Simulation summary

[revTPSS] Sn5Ge5Si2 (space group Pm), point defect Bi_{Ge} (next to 1 Ge and 3 Sn), 1 in 10: D(E) averaged from about 0.4 eV below to about 0.4 eV above EF = 0.174 states/eV per atom
[MS-B86bl] MgNi4Sb (space group F-43m): D(E) averaged from about 0.4 eV below to about 0.4 eV above EF = 0.918 states/eV per atom
[v2-sregTM] Sc2SbBi (space group Pbcm): D(E) averaged from about 0.4 eV below to about 0.4 eV above EF = 0.274 states/eV per atom
[MS0] YAuAl (space group Pnma), Cd substituting for Au, 1 in 8: D(E) averaged from about 0.4 eV below to about 0.4 eV above EF = 0.484 states/eV per atom
[optPBE-vdW] RuNi3Si4 (space group R3): D(E) averaged from about 0.4 eV below to about 0.4 eV above EF = 0.305 states/eV per atom
[r2SCAN+D3(BJ)-ATM] YScPd (space group P31m), neutral Pd vacancy (9-fold site), 27-atom cell: D(E) averaged from about 0.4 eV below to about 0.4 eV above EF = 1.082 states/eV per atom
[v2-sregTM] V2TaNbO8 (space group Immm), neutral Ta-on-V antisite, 36-atom cell: D(E) averaged from about 0.4 eV below to about 0.4 eV above EF = 0.318 states/eV per atom, spin polarization near the Fermi level = 68.58 %, total spin moment per cell = 11.68 μB, largest atomic spin magnetic moment = 1.975 μB
[hybrid DFT (HSE06)] SrGe3 (space group I4/mmm), point defect Si_{Ge} (site 2 of 2), 1 in 24: D(E) averaged from about 0.4 eV below to about 0.4 eV above EF = 0.330 states/eV per atom